{"compound": "Zn₂SiO₄-II (110)", "method": "DFT (r2SCAN)", "E_vac − E_VBM [eV]": 7.93}
{"compound": "Ni5ZrO4(BO3)2", "space_group": "Pmc21", "system": "(120) surface", "method": "r2SCAN+U", "E_vac − E_VBM [eV]": 4.70}
{"compound": "ScSF (010)", "space_group": "Cmcm, orthorhombic", "method": "DFT (r2SCAN)", "E_vac − E_VBM [eV]": 6.10}
{"compound": "HgCdTe2", "space_group": "P-4m2", "system": "(001) surface", "method": "DFT (r2SCAN)", "E_vac − E_VBM [eV]": 5.46}
{"compound": "Ga₂₆AlN₂₇ (100)", "space_group": "Fm-3m, cubic", "method": "DFT (r2SCAN)", "E_vac − E_VBM [eV]": 4.76}
{"compound": "CaMgS₂ (10-14)", "space_group": "R-3m, rhombohedral", "method": "DFT (r2SCAN)", "E_vac − E_VBM [eV]": 5.29}
{"compound": "SrWN₃ (111)", "space_group": "C2/m, monoclinic", "method": "DFT (r2SCAN)", "E_vac − E_VBM [eV]": 4.22}
{"compound": "AlSiTe (0001)", "space_group": "R-3m, rhombohedral", "method": "DFT (r2SCAN)", "E_vac − E_VBM [eV]": 5.06}
{"compound": "SrCoO2", "space_group": "Cmcm", "system": "(110) surface", "method": "DFT (r2SCAN)", "E_vac − E_VBM [eV]": 1.96}
{"compound": "Sr₃Mg₈V(PO₄)₈ (02-21)", "space_group": "P-3, trigonal", "method": "DFT (r2SCAN)", "E_vac − E_VBM [eV]": 3.09}
{"compound": "Ca₂Bi₂Se₅ (0001)", "space_group": "P-3m1, trigonal", "method": "DFT (r2SCAN)", "E_vac − E_VBM [eV]": 6.33}
{"compound": "cubic PbTiO3", "space_group": "Pm-3m", "system": "(100) surface", "method": "r2SCAN+rVV10", "E_vac − E_VBM [eV]": 5.66, "measured": "PbTiO3 (P4mm): ionisation energy 6.9 eV (valence band maximum relative to vacuum)"}
{"compound": "KNd₂CuS₄ (130)", "space_group": "Cmcm, orthorhombic", "method": "DFT (r2SCAN)", "remark": "4f levels left out", "E_vac − E_VBM [eV]": 4.34}
{"compound": "BiSbO4", "space_group": "P21/c", "system": "(100) surface", "method": "r2SCAN+rVV10", "E_vac − E_VBM [eV]": 6.59}
{"compound": "CdGa₄P₄S (11-20)", "space_group": "R3m, rhombohedral", "method": "DFT (r2SCAN)", "E_vac − E_VBM [eV]": 5.64}
{"compound": "K₃I₂Br (10-12)", "space_group": "P-3m1, trigonal", "method": "DFT (r2SCAN)", "E_vac − E_VBM [eV]": 5.88}
{"compound": "Sr₅Bi₃O₁₂ (11-2)", "space_group": "P-1, triclinic", "method": "DFT (r2SCAN)", "E_vac − E_VBM [eV]": 5.26}
{"compound": "cubic HfW₂O₈ (100)", "method": "DFT (r2SCAN)", "E_vac − E_VBM [eV]": 8.57}
{"compound": "AuScO₂ (01-12)", "space_group": "R-3m, rhombohedral", "method": "DFT (r2SCAN)", "E_vac − E_VBM [eV]": 5.07}
{"compound": "Cu2MoO5", "space_group": "C2/m", "system": "(10-1) surface", "method": "DFT (r2SCAN)", "E_vac − E_VBM [eV]": 6.64}
{"compound": "Ca₃Al₂O₆ (001)", "space_group": "I4/mmm, tetragonal", "method": "r2SCAN+rVV10", "E_vac − E_VBM [eV]": 4.46}
{"compound": "Ag₂HfBr₆ (0001)", "space_group": "R-3, rhombohedral", "method": "r2SCAN+D4", "E_vac − E_VBM [eV]": 6.63}
{"compound": "Ba5Hf4S13", "space_group": "I4/mmm", "system": "(001) surface", "method": "r2SCAN+rVV10", "E_vac − E_VBM [eV]": 4.36}
{"compound": "tetragonal TmAgTe₂ (001)", "method": "r2SCAN+rVV10", "remark": "4f levels left out", "E_vac − E_VBM [eV]": 5.35}
{"compound": "YGa₃N₄ (010)", "space_group": "Cm, monoclinic", "method": "DFT (r2SCAN)", "E_vac − E_VBM [eV]": 4.37}
{"compound": "TmGaS₃ (010)", "space_group": "Ama2, orthorhombic", "method": "r2SCAN+rVV10", "remark": "4f levels left out", "E_vac − E_VBM [eV]": 7.10}
{"compound": "Ca₃MoO₆ (21-34)", "space_group": "R-3, rhombohedral", "method": "r2SCAN+rVV10", "E_vac − E_VBM [eV]": 4.57}
{"compound": "norsethite BaMg(CO₃)₂ (01-18)", "space_group": "R-3c, rhombohedral", "method": "r2SCAN+rVV10", "E_vac − E_VBM [eV]": 6.09}
{"compound": "BaSc2Te4", "space_group": "Pnma", "system": "(100) surface", "method": "r2SCAN+rVV10", "E_vac − E_VBM [eV]": 4.21}
{"compound": "BaSnS₃ (011)", "space_group": "Pnma, orthorhombic", "method": "r2SCAN+rVV10", "E_vac − E_VBM [eV]": 5.63}
{"compound": "SrBiVO₅ (10-2)", "space_group": "P-1, triclinic", "method": "DFT (PBEsol)", "E_vac − E_VBM [eV]": 6.52}
{"compound": "MgP₂ (100)", "space_group": "Pna2₁, orthorhombic", "method": "DFT (r2SCAN)", "E_vac − E_VBM [eV]": 4.63}